First-principles data

With HSE06, we obtain for MgZrCoIn (F-43m, cubic) a calculated band-gap energy of 0.74 eV.

With Hartree-Fock, we obtain for La2YBiO4Te2 (Amm2) (-1% uniaxial strain along [010]) a calculated band-gap energy of 7.07 eV.

Calculations on Sc2PSb (P63/mmc, hexagonal) with HSE06 yield a calculated band-gap energy of 0.00 eV.

Calculations on Na3Ba3Sb2Bi (P-62m, hexagonal) with rVV10+U+SOC yield a calculated band-gap energy of 0.50 eV.

Calculations on Li2HgSiS2Se2 (Fmm2, orthorhombic) with revM11 yield a calculated band-gap energy of 6.70 eV.

With HSEsol, we obtain for MgZn2S3 (P-3m1, trigonal) a calculated band-gap energy of 1.19 eV.

With HSE06, we obtain for Ti3FeO6 (Cmc21) (remark: doubtful) a calculated band-gap energy of 0.86 eV.

Calculations on Ca2LaNbO6 (C2/m, monoclinic) with sX-LDA yield a calculated band-gap energy of 4.30 eV.

Calculations on In5AgCu (I4mm, tetragonal) with PBEsol yield a calculated band-gap energy of 0.00 eV.

With HSE06, we obtain for CdPbMg2O4 (Pmm2, orthorhombic) a calculated band-gap energy of 2.15 eV.

Calculations on B2PAs (P3m1) (-1.2% biaxial strain in the (0001) plane) with GW (G0W0 from PBE) yield a calculated band-gap energy of 1.45 eV.

With HSE06, we obtain for Zn4Cu3 (I4/mmm) (+3% uniaxial strain along [110], other dimensions held) a calculated band-gap energy of 0.00 eV.